Calculated properties

Crystal, Symmetry, Method, Largest principal refractive index at 633 nm
Ti3Sn7O20, "Cmmm, orthorhombic", "r2SCAN with the gap of HSE06, with independent particles", 2.18